Computed values

formula & space group & case & theory & volume [Å³ per atom] \\
\hline
orthorhombic Pd$_3$PtW$_2$ & Pmm2 & - & DFT (r2SCAN) & 15 \\
rhombohedral Al$_2$CO & R$\bar{3}$m & - & WC & 10 \\
monoclinic Au$_2$K$_3$P$_2$Rb & Pm & - & DFT (PBEsol) & 28 \\
tetragonal AgCd$_2$Zr & P4/mmm & - & LAK & 22 \\
CaMoB4 & P6/mmm & - & DFT (r2SCAN) & 10 \\
tetragonal N$_2$NbZr & P4/mmm & - & DFT (PBEsol) & 11 \\
L11 PtPd & R-3m & - & PET-OMAD-S (machine-learned potential) & 15 \\
monoclinic GePbS$_2$Se$_2$ & C2/m & - & rVV10 & 24 \\
rhombohedral F & R$\bar{3}$m & - & SevenNet-l3i5+D3(BJ) (machine-learned potential) & 16 \\
monoclinic Ge$_4$SiSn$_3$ & Cm & pressurized to 0.5 GPa & DFT (PBEsol) & 27 \\
monoclinic Mo$_2$SSe$_2$Te & Pm & under biaxial strain of -2% in the (001) plane & HSE06+D3 & 20 \\
cubic InSbSn & F$\bar{4}$3m & - & MS-B86bl & 32 \\